Simulation summary

According to vdW-DF-cx, a freestanding sheet of manganese bismuth telluride MnBi2Te4 (two layers, parallel, Te over a deeper Te) has a max. atomic spin moment m_s of 4.289 Bohr magnetons.
According to GGA-PBEsol, VGeO4 (P-42_1m, no. 113) (2 + 2 superlattice) has a max. atomic spin moment m_s of 0.980 Bohr magnetons.
At the DFT-LDA level, the europium germanide EuGe2 (P6/mmm, no. 191) shows a max. atomic spin moment m_s of 6.492 Bohr magnetons.
According to B3LYP+D3(BJ)-ATM, the gadolinium scandium oxide GdScO3 (P-3m1, no. 164) (4 + 4 superlattice) has a max. atomic spin moment m_s of 6.809 Bohr magnetons.
According to GGA-PBEsol, LaCeCu2Sn2 (P-6m2) (2 + 2 superlattice) has a max. atomic spin moment m_s of 0.596 Bohr magnetons.
At the WC level, FeMnC2O6 (R-3, no. 148) (1 + 1 superlattice) (remark: not the ground state) shows a max. atomic spin moment m_s of 4.161 Bohr magnetons.
At the r2SCAN+rVV10 level, the cesium vanadium bromide CsVBr3 (P6_3/mmc, no. 194) (remark: not the ground state) shows a max. atomic spin moment m_s of 2.649 Bohr magnetons. When CsVBr3 (P63/mmc) is measured, the ordered moment is 1.8 μB (CsNiCl3 type, for V, extrapolated to 0 K, neutron diffraction).
At the HSE level, a freestanding sheet of Cr2S2Se shows a max. atomic spin moment m_s of 3.311 Bohr magnetons.